Calculated properties

Q: What does rev-vdW-DF2 give for SbS2 [C2/m]?
A: The calculated min. direct gap is 0.822 eV.

Q: What does DFT-PBEsol give for Co2PtNi [Pmma] (at 2 GPa)?
A: The atomic volume is 12 Å3/atom.